Calculated properties

Compound & Symmetry & Case & Functional & Result \\
\hline
YTeSe & Cmcm & - & r2SCAN+rVV10 & magnetization M 0.00 μ_B/atom \\
α-LiAlO2 & R-3m & gap: HSE06, wavelength: 589, thickness: 500 & r2SCAN with independent particles and HSE06's gap & ε∞ (IPA) 2.80 \\
MgLi₂S₂ & No. 164 & - & LDA & TD-DFT optical penetration depth δp at λ = 30.4 nm 691.4 nm; TD-DFT optical penetration depth δp at λ = 58.4 nm 28.4 nm; TDDFT reflectance at 30.4 nm 0.10 %; TDDFT reflectance at 58.4 nm 5.1 %; ratio of the absorption depth at 30.4 nm to that at 58.4 nm 24.3 \\
Zr₄Hf₄N & No. 156 & - & PBEsol, at 300 K with vibrations & PBEsol volume at 300 K including vibrational effects 20.20 Å^3/atom \\